Crystal & Space group & Case & Theory & Remark & Result \\
\hline
ZrCoNiGa & Imm2, no. 44 & - & AM05 & - & net magnetic moment 0.00 μB per atom \\
LaNbS4 & P2/c & - & sX-LDA & - & theoretical band gap 1.38 eV \\
CaSnSi2O7 & C2, no. 5 & - & DFT (r2SCAN) & - & volume 12.0 Å³ per atom \\
WAlO4 & Cmmm, no. 65 & under uniaxial strain of -4.5% in the [001] direction, other dimensions fixed & PET-OMat-S (machine-learned potential) & doubtful: it relaxed to a cell whose proportions differ from the given one's by over 8% & lowest optical phonon at the zone centre (negative if imaginary) 115.4 cm⁻¹ \\
TaWNb2P4 & Fmm2, no. 42 & at the lattice parameters of TaWMo2P4 & PBEsol+DMFT & - & largest lasting moment of a d shell in the paramagnet 0.060 μB; largest instantaneous moment of a d shell 1.707 μB; mass enhancement of the quasiparticles 1.038 \\
HfZr2GeC4 & P3m1, no. 156 & - & DFT-PBEsol & doubtful & static dielectric constant 22.3 \\
ordered Hg0.2Zn0.8S0.2Te0.8 & R3m, no. 160 & -0.5% strain applied along the [1-100] axis & r²SCAN+D3(BJ) & - & theoretical smallest direct gap 0.229 eV \\
Lu2ZrP3 & I4/mmm & - & HISS & - & theoretical band gap 0.00 eV \\
Ti2AlSi & P4/mmm, no. 123 & - & N12 & - & bulk modulus 133 GPa \\
InGa2N3 & Imm2 & +2% biaxial strain in the (100) plane & PET-MAD-S 1.6 (machine-learned potential) & - & volume 13.0 Å³ per atom \\
Nb2RuNiSn2 & I-42d & - & TPSSh & - & theoretical smallest direct gap 0.904 eV \\
InGaAsP & P-4m2 & +1.5% uniaxial strain along [001] & HISS & - & lowest optical phonon at the zone centre (negative if imaginary) 58.91 cm⁻¹ \\